3C-silicon carbide (F-43m, no. 216), scandium atom occupying a carbon lattice site, 1×10²⁰ cm⁻³ defects in the +3 charge state, Sc displaced on relaxation into an interstitial–vacancy-like pair, without phonon–carrier scattering
functional: r2SCAN + T-matrix and Boltzmann transport
remark: this method missed its lab check on dopants that give free carriers; rough, as an atom is too loosely held to be harmonic
mean phonon-defect scattering rate from the mass change alone (2 THz): 0.097 ns⁻¹
mean phonon-defect scattering rate from the mass change alone (3 THz): 0.57 ns⁻¹
mean phonon-defect scattering rate from the mass change alone (4 THz): 2.3 ns⁻¹
mean phonon-defect scattering rate from the mass change alone (6 THz): 23 ns⁻¹
mean phonon-defect scattering rate from the mass change alone (8 THz): 90 ns⁻¹
mean phonon-defect scattering rate from the mass change alone (12 THz): 34 ns⁻¹